Rh3TiZr2 [P4/mmm] by PET-OMat-S (machine-learned potential) → mean atomic volume 16.8 Å^3/atom
HfNi2Ge2 [I4/mmm] by PBEsol → mean atomic volume 14.3 Å^3/atom
CdAgKS2 [P2/c] by PBEsol → mean atomic volume 25.5 Å^3/atom
Pb2CdS3 [Immm], -0.8% (001) biaxial strain by r²SCAN → mean atomic volume 24.3 Å^3/atom
CsNa2BiBr6 [R3], -1.2% biaxial strain in the (0001) plane by PET-OMat-S (machine-learned potential) → mean atomic volume 36.9 Å^3/atom
Mo3Ir [Pm-3n] by AM05 → mean atomic volume 15.0 Å^3/atom
GeSeH2 [Cm] by optB88-vdW → mean atomic volume 21.9 Å^3/atom
Cs2Cu2TeSe [Pm] by HSE06 → mean atomic volume 40.9 Å^3/atom